Calculations on Cu3Al in Pm-3n with DFT (r2SCAN) yield a nearest neighbours (Cu–Cu) of 2.30 Å and a nearest neighbours (Cu–Al) of 2.58 Å.